Calculated properties

CdGa2Te2Se2 (#5) by DFT (r2SCAN) -> lowest q = 0 optical phonon frequency ν_opt (minus sign if imaginary) 53.24 cm-1